Calculated properties

PET-MAD-S 1.6 (machine-learned potential) predicts that Ta-site Ti in MgTaNi2 in P4/mmm, #123 (site fraction 1/8) has a substitution energy E_sub of -0.59 eV.